Computed values

* Th16Ni15CuN32 (I4/m, tetragonal): DFT-r2SCAN volume 12.8 Å³/atom
* TaPa2LiO8 (P-42m, tetragonal): DFT-r2SCAN volume 12.1 Å³/atom
* Sr2Bi3FeO12 (P-31m): DFT-r2SCAN volume 15.1 Å³/atom
* Mg3Al2O3N2 (R3m): HSE06+D3 volume 9.7 Å³/atom
* Co4Ni3GdO12 (Im-3, cubic): DFT-r2SCAN volume 8.9 Å³/atom
* TiZrB4 (P6/mmm, hexagonal): DFT-r2SCAN volume 9.4 Å³/atom
* Ba2MgIr2 (C2/m): r2SCAN+rVV10 volume 26.8 Å³/atom
* In2Sr3Ge3O12 garnet: r2SCAN+rVV10 volume 13.3 Å³/atom